Computed values

formula & functional & remark & E$_a$ from the adsorbed reactant [eV] & E$_a$,app (from the gas-phase reactant) [eV] \\
\hline
CH$_2$NH* dissociation to CH$_2$N* + H* over ε-TaN(10$\bar{1}$1) with N termination & rev-vdW-DF2 & this method missed its lab check & 1.50 & -1.83 \\